Computed values

| Compound | Space group | System | Method | Result |
|---|---|---|---|---|
| monoclinic HfTi3O8 | Cm | -2% biaxial strain in the (001) plane | r²SCAN | longest distance from O to its first shell of neighbours 2.160 Å; strain normal to the (001) plane 2.107 % |
| monoclinic SO3 | P21/c | +2% biaxial strain in the (001) plane | r2SCAN+D3(BJ) | longest distance from O to its first shell of neighbours 1.632 Å; strain normal to the (001) plane -1.020 % |
| monoclinic SnSb2O6 | C2/c | - | r²SCAN | longest distance from O to its first shell of neighbours 2.097 Å |
| C16H22O8 | P-1 | at 3 GPa | r2SCAN+D3(BJ) | longest distance from O to its first shell of neighbours 1.453 Å; change in volume -13.23 % |
| monoclinic FeSeO | P21/c | at 5 GPa | HSE06 | longest distance from O to its first shell of neighbours 2.108 Å; change in volume -3.127 % |
| orthorhombic Sr3LaRuZnO8 | Amm2 | - | r²SCAN | longest distance from O to its first shell of neighbours 2.379 Å |
| double perovskite NaLa2TaO6 | - | -1% biaxial strain in the (001) plane | HSE06 | longest distance from O to its first shell of neighbours 1.995 Å; strain normal to the (001) plane 1.167 % |
| SnZrO3 | Amm2 | +1% biaxial strain in the (010) plane | HSE06 | longest distance from O to its first shell of neighbours 2.266 Å; strain normal to the (010) plane -0.756 % |
| orthorhombic Ti5VSn2O2 | Amm2 | at 9 GPa | r²SCAN | longest distance from O to its first shell of neighbours 2.072 Å; change in volume -5.511 % |
| ramsdellite-type TiO2 | - | +1% biaxial strain in the (100) plane | HSE06 | longest distance from O to its first shell of neighbours 2.054 Å; strain normal to the (100) plane -0.777 % |
| orthorhombic ScVO3 | Pnma | -0.5% uniaxial strain along [010] | HSE06 | longest distance from O to its first shell of neighbours 2.404 Å |
| orthorhombic CaPbSn2O6 | Pmm2 | at 3 GPa | r²SCAN | longest distance from O to its first shell of neighbours 2.094 Å; change in volume -1.927 % |